Computed values

Task: estimate the transition-state theory on r2SCAN+rVV10 result for the reaction SiH4(g) → SiH3* + H* (dissociative adsorption) at the two atoms of one dimer (bare Si and bare Si) on clean Si(001)-2×1, with one Sb atom in the nearest like top site that isn't bonded to the site (2.36 nm² cell) (remark: this method missed its lab check on barriers).
Answer: log10(k/s⁻¹) from the adsorbed state at 800 °C 11.0 and log10(k/s⁻¹) from the adsorbed state at 1000 °C 11.1

Task: estimate the HSE06 ΔSCF on r2SCAN+rVV10 geometries result for a surface Hf atom (bonded to 6 O, and to N of the adsorbate; 1.7 Å below the adsorbate-free surface's top heavy atom; one of 2 alike) beside the adsorbed product of the step O-Hf(NEtMe)3* → O-Hf(NEtMe)(NMeCHMe)* + HNEtMe (earlier: Hf(NEtMe)4 binds at O-H and loses NEtMe as HNEtMe) on hydroxylated m-HfO2(-111) slab with 2.3 singly coordinated and 2.3 bridge-bonded OH groups per nm² of surface (coverage 0.76 per nm²) (remark: its lab check passed, but had no case like this; its calibration, in a metal, may not carry over; the product may have lower forms; less sure, as electrons probably drifted into a level that the hole pulls down; less sure for a transition metal in a compound).
Answer: binding energy Eb of the hafnium 4f7/2 level with respect to the vacuum level of the surface without adsorbates (calibrated to one measured line) 21.19 eV

Task: estimate the rev-vdW-DF2 result for Mo(110) with adsorbed Mo(PF2)(PF3) (remark: some starts fell apart, so it may be short-lived).
Answer: total net Bader charge summed over the adsorbate atoms -0.99 e, work function shift on adsorption at 1 adsorbate per 1.12 nm² 0.25 eV and harmonic ν_max of the adsorbate 785 cm⁻¹

Q: What does HSE06 on r2SCAN geometries give for a Zn atom (neighbours O at 1.97, 2.05, 2.14 and 2.32 Å; H at 1.65 Å; nearest metal Zn at 2.70 Å; 1.65 Å from the defect) at interstitial H (charge -1; as H on metal; nearest metals Zn at 1.6 Å, Zn at 1.8 Å, Ga at 3.0 Å, Zn at 3.4 Å and Zn at 3.4 Å) in non-crystalline InGaZnO4 formed by cooling at 3 kelvin per picosecond (remark: such values missed their lab check; a learned potential made the glass; usually not the lowest form at this charge; includes a lasting rearrangement of the glass)?
A: The electric quadrupole interaction constant C_Q(⁶⁷Zn) is 21.4 MHz and the quadrupole asymmetry parameter η is 0.70.

Q: What does rev-vdW-DF2 on r2SCAN+rVV10 geometries give for the reaction Si-C + NH3 → Si-NH2 + H-C of one molecule with one Si-C bond in amorphous SiBCN with 8% H (modelled as Si28B24N54C8H10) (mean over 3 typical bonds) (remark: barely checked against measurements; the glass is a bond-switching model; this glass's gap and easiest reactions may be those of defects; probably about 0.2 eV too low, to judge by coupled cluster on molecules; many such bonds gave no path; at some sites the attacked bond doesn't fully break; the search may have missed a lower form; at some sites a higher saddle may lie on the way; at some sites the H passes by way of another atom; at some sites it includes the molecule's move from another atom, where it may react more easily)?
A: The reaction barrier measured from the molecule's most stable state beside the bond is 2.71 eV.

Q: What does optB88-vdW//rev-vdW-DF2 give for MoOCl2(ads) → MoOCl(ads) + Cl(ads) on Si-terminated Mo5Si3(110) (remark: the same calculation in rev-vdW-DF2 missed its lab check; the barrier may be too low, as DFT didn't follow the whole path; the saddle is mainly another motion than the bond's breaking)?
A: The forward activation barrier from the adsorbed reactant is 0.78 eV.

Q: What does r²SCAN give for an In atom (neighbours O at 2.01, 2.04, 2.22 and 2.51 Å; H at 1.89 Å; nearest metal In at 3.22 Å; 1.89 Å from the defect) at an O vacancy holding one H (charge +1; as H on metal; the missing O was bonded to 2 In and 2 Zn; nearest metals Zn at 2.0 Å, In at 2.2 Å, Zn at 2.2 Å, In at 2.3 Å and Ga at 3.7 Å) in amorphous indium gallium zinc oxide with an atomic ratio of In:Ga:Zn = 5:1:6 (remark: such values missed their lab check, which had only other elements; a learned potential made the glass)?
A: The C_Q(¹¹⁵In) is -430 MHz and the quadrupole asymmetry parameter η is 0.20.

Task: estimate the transition-state theory on r2SCAN-D4//PBE0-D3(BJ) result for the gas-phase reaction GeH3(OH) → GeH2 + H2O (remark: not checked against measurements).
Answer: log10 of the high-pressure-limit rate constant in s⁻¹ at 200 °C -11.5, log10 of the high-pressure-limit rate constant in s⁻¹ at 300 °C -7.1 and log10 of the high-pressure-limit rate constant in s⁻¹ at 400 °C -4.0

Task: estimate the DD-PBE0 result for an O vacancy in amorphous Ga-Zn oxide (Ga:Zn = 2:1) (remark: a learned potential made the glass; not checked against measurements).
Answer: SD over samples of the (+2/0) charge-transition level between the most stable sites of each charge 0.22 eV

Q: What does r2SCAN + T-matrix and Boltzmann transport give for As on O's site in β-Ga2O3 (C2/m) (threefold (two tetrahedral Ga neighbors) O site, charge -1, As relaxed off the site, no free-carrier scattering, 1e20 defects/cm³) (remark: this method missed its lab check on dopants that give free carriers; the defect's scattering is probably a little low; the longest shear waves are probably too slow)?
A: The average inverse relaxation time for phonon-defect scattering at 1 THz (force-constant change ΔK only) is 1.4 ns⁻¹.

Q: What does ωB97X-D3(BJ) give for gaseous WO(C2H5)Cl3?
A: The dipole moment μ is 2.15 D.

Task: estimate the optB88-vdW//rev-vdW-DF2 result for the reaction Ru(CH2CHCH2)2(cod)(g) + 28 O3(g) → Ru(s) + 14 CO2(g) + 11 H2(g) + 28 O2(g) (cod: 1,5-cyclooctadiene) (remark: this method missed its lab check, putting depositions too far uphill).
Answer: electronic contribution to the reaction energy -93.26 eV, reaction Gibbs energy at 200 °C with all gaseous species at partial pressures of 1 bar -110.58 eV, reaction Gibbs energy at 300 °C with all gaseous species at partial pressures of 1 bar -113.87 eV and reaction Gibbs energy at 400 °C with all gaseous species at partial pressures of 1 bar -117.13 eV

Q: What does r2SCAN+rVV10 give for Si3H8 adsorbed on bare Cu(111) (coverage 1.14 per nm², intact) (remark: partly dissociated, with a bond stretched by over 18%; some Bader basins are ill defined)?
A: The q_ads (Bader, net) is 0.04 e.

Task: estimate the LDA result for layered h-GaN (constrained flat) with 12.5 cat.% Be and charge-compensating nitrogen vacancies (4.17% of N sites) (stress-free, one quasi-random Ga42Be6N46 cell) (remark: not checked against measurements).
Answer: energy above the wurtzite phase 444.2 meV per formula unit

Task: estimate the optB88-vdW//rev-vdW-DF2 result for Cp adsorbed on Si-terminated NiSi2(111) (remark: the same calculation in rev-vdW-DF2 missed its lab check).
Answer: ΔE_form (ref. CH4(g) and H2(g)) 5.10 eV

Task: estimate the PBEsol on r2SCAN+rVV10 geometries result for a polar orthorhombic Hf0.5Zr0.5O2(111) thin film (space group Pca2_1) with copper (111) top and bottom electrodes shorted together (6 cation planes thick, ordered alloy, fcc Cu strained to fit the film, abrupt single-domain model, polarization counted from cubic fluorite) (remark: the same calculation in r2SCAN+rVV10 missed its lab check; the electrode is strained by up to 5.7%; includes any change in the interface's bonding).
Answer: Φn(P away from electrode) − Φn(P toward electrode) 0.12 eV

Q: What does r2SCAN+rVV10 with HSE06 band edges give for a Ce dopant on a Mo site in 2H-MoS2 (P63/mmc) (remark: not checked against measurements)?
A: The zero-phonon line energy E_ZPL for capture of a hole by the defect with charge -2 is 0.80 eV, the Franck–Condon shift for hole capture at charge -2 is 0.01 eV and the emission FWHM at room temperature for hole capture in charge state -2 is 0.06 eV.

Task: estimate the HISS result for an O vacancy with added 2 H near the interface of orthorhombic Hf0.5Zr0.5O2(100) on amorphous SiO2 (0.7 Å into the orthorhombic Hf0.5Zr0.5O2 from interface 1) (remark: one site in one model; a metastable level in HSE06; the same calculation in HSE06 missed its lab check).
Answer: (+2/+1) charge transition level above the VBM of orthorhombic Hf0.5Zr0.5O2 5.59 eV and (+1/0) charge transition level above the VBM of orthorhombic Hf0.5Zr0.5O2 4.37 eV

Q: What does r²SCAN give for ordered As-for-Si substitution (1 per 16 Si sites) in Si (Fd-3m) (neutral Si15As cell of symmetry F-43m, in tension along [111], other stresses relaxed)?
A: The lateral strain normal to both the tensile axis and [1-10] at 15% elongation is -1.9 %, the lateral strain normal to both the tensile axis and [1-10] at 17.5% elongation is -2.0 %, the lateral strain normal to both the tensile axis and [1-10] at 20% elongation is -2.0 % and the lateral strain normal to both the tensile axis and [1-10] at 22.5% elongation is -1.9 %.

Q: What does LAK on r2SCAN geometries give for a Zn atom (bonded to 4 O at 1.96 to 2.12 Å) in amorphous indium gallium zinc oxide with an atomic ratio of In:Ga:Zn = 2:1:1 (defect-free, quenched sample 6) (remark: such values missed their lab check; a learned potential made the glass)?
A: The electric quadrupole interaction constant C_Q(⁶⁷Zn) is -24.5 MHz.

Task: estimate the HSE06 on r2SCAN geometries result for an Ru atom inserted into amorphous LaAlO3 (mean over cells' lowest sites) (remark: not checked against measurements; a learned potential made the glass).
Answer: E(4+/3+) - E_VBM 1.52 eV, E(3+/2+) - E_VBM 2.16 eV, E(2+/+) - E_VBM 2.82 eV, E(+/0) - E_VBM 3.59 eV and E(0/-) - E_VBM 3.95 eV

Task: estimate the ωB97M-V//ωB97X-D3(BJ) result for the dissociation of VCl⁺ in vacuum into a neutral vanadium atom and a singly charged chlorine cation (remark: not checked against measurements; a ground state's spin is unsure).
Answer: dissociation energy (T = 0 K) 9.87 eV

Q: What does ωB97M-V//ωB97X-D3(BJ) give for the gas-phase ion-pair formation e⁻ + Ti(OMe)4(OH2) → Ti(OMe)4⁻ + H2O⁺ + e⁻ (remark: not checked against measurements)?
A: The thermodynamic threshold energy at 0 K is 12.32 eV.

Q: What does B3LYP-D4/C-PCM give for the intermediate in the aqueous cleavage of the Ge-H bond of Ge(SiH3)(OH)2-H (a cluster model of SiGe) by HF2⁻ (3 further explicit waters, etchant at 1 mol/L, associative path; at this point: adduct)?
A: The Ge–H(leaving group) distance is 1.531 Å, the interatomic distance between Ge and F in the new bond is 2.152 Å and the bond angle between the newly attached and departing groups is 85 deg.